First-principles data

Compound & System & Theory & Remark & Result \\
\hline
S diffusion in fcc Rh (bulk) & - & r2SCAN & this method missed its lab check & activation enthalpy of diffusion, including any defect formation enthalpy 2.17 eV \\
freestanding ZrO₂ membrane with (011) faces and 8 cation layers, derived from the polar oIII polymorph (Pca2_1) & polar direction c, strained +3% along both in-plane directions, compensating ions added per 40 Å² cell: 1 OH⁻ on the positive side, 1 H⁺ on the negative side & one-shot HSE06 on r2SCAN+rVV10 orbitals and geometries & not checked against measurements; includes the effect of the field from its faces' net charge & excess energy per surface area (mean of both faces, relative to the equally strained crystal and free H2O at 0 K) 1.082 J/m²; energy relative to the bulk monoclinic (P21/c) phase without strain and free H2O at 0 K 463.9 meV per cation \\
amorphous AlOF & reaction Al(NMe2)2* + F* → Al vacancy + AlF(NMe2)2(g) at a top Al atom (originally bonded to 4 F and 2 O), in a rebuilt form of the surface, 1.39 nm² cell & HSE06-D3(BJ)//r2SCAN+rVV10 & not checked against measurements; one site of one small amorphous model & energy change on desorption of the etch product 5.67 eV \\
bond-breaking step that turns adsorbed TiHNF into adsorbed TiNF plus hydrogen adatom on N/Ti-terminated TiN(100) & - & rev-vdW-DF2 & this method missed its lab check & forward activation barrier from the adsorbed reactant 1.63 eV \\
elementary step Al(CH₃)₃* + * → Al(CH₃)₂* + CH₃* on Co(0001) & - & harmonic transition-state theory on RPBE//rev-vdW-DF2 & it probably has a faster way to split; no saddle, as the path falls straight to the products; a reactant or product has no intact minimum & log10 of the reverse rate constant in s⁻¹ at 300 °C, per site at unit coverages 8.2 \\
thermal ALD of MoSi2 on Si-terminated tetragonal MoSi2(112) from Mo(C6H6)2, then SiH4, then H2 & doses: 10 Pa for 2 s then 100 Pa for 10 s then 100 Pa for 10 s, with 5 s purges & a mean-field microkinetic model on r2SCAN+rVV10//rev-vdW-DF2 (worse than guessing on published processes) & this model missed its lab check; the model has no sink for the precursor's carbon, so any that stays limits growth; saturation is unsure, as dense layers rebuild the surface; self-limited growth & net GPC (Mo, 400 °C) 1.7 atoms/nm²; net GPC (Si, 400 °C) 3.4 atoms/nm² \\
anatase TiO₂ & N_O, charge 0, spin 1/2, about C2v symmetry, nucleus: O with 3 Ti at 1.92 to 1.99 Å, 3.12 Å from the atom with the most spin, mean of 2 alike & DD-PBE0 on HSE06 geometries & this charge is never the stable one; the sign means little, as η is near 1 & ¹⁷O nuclear quadrupole coupling e²Qq/h -1.08 MHz \\
gas-phase reaction SiMe3(NHMe) → SiHMe3 + HN=CH2 & - & CCSD(T)//PBE0-D3(BJ) & not checked against measurements & enthalpy change of the reaction at 298 K 158.5 kJ mol⁻¹ \\
wurtzite AlN with 8.33% B and 8.33% Lu on the cation sublattice & zero stress, single Al₄₀B₄Lu₄N₄₈ SQS, homogeneous polarization switching via the nonpolar h-BN-like phase & HSE06 on r2SCAN+rVV10 geometries & not checked against measurements & energy barrier to polarisation reversal, ΔE_b 263.2 meV per formula unit \\
gaseous CrBr2 & name: chromium dibromide & ωB97M-V//ωB97X-D3(BJ) & not checked against measurements; spin-contaminated & vertical ionization energy 9.79 eV \\
B occupying Si sites at the coincidence-lattice interface of B20-structured CoSi(001) against Ti-terminated TiN(111) & one solute per 1.15 nm² of interface, lattice-matched at 6:15 surface cells with a 0° twist, mismatch strain of 1.5% and -2.4% taken up by TiN & RPBE & the same calculation in r2SCAN missed its lab check; an idealized interface, with no sites tried inside the TiN; the interface was relaxed in a higher electronic state; the conductor would break within itself first & Rice-Wang change in cleavage work per impurity atom (negative when embrittling), impurity left on the CoSi side of the cleaved interface 0.83 eV \\
isolated neutral Pt–Pt atom pair & ΔE = E_pair − ΣE_atom, lowest electronic state identified & scalar-relativistic Hartree-Fock & not checked against measurements; lacks spin-orbit coupling, which matters here & V(r = 1.2 Å) 130.0 eV; V(r = 1.3 Å) 83.69 eV; V(r = 1.4 Å) 53.51 eV; V(r = 1.5 Å) 34.18 eV; V(r = 1.6 Å) 21.53 eV; V(r = 1.8 Å) 7.973 eV \\